compound  symmetry  case  method  energy relative to the R3m (form 1) structure [meV/atom]
4H-zinc monosulfide  P6_3mc, No. 186  started as P63mc  PET-OMAD-S (machine-learned potential)  0.39